DFT results

formula  space group  method  remark  formation energy from the elements [eV/atom]  lab value
CdMg3  #221  DFT (r2SCAN)  doubtful: it includes the strain energy of another functional's geometry  -0.05  CdMg3 (D019, P63/mmc): formation enthalpy -22 kJ/mol, or -0.058 eV/atom
Ba2O12PbSnZr4  #38  DFT (r2SCAN)  -  -3.18  -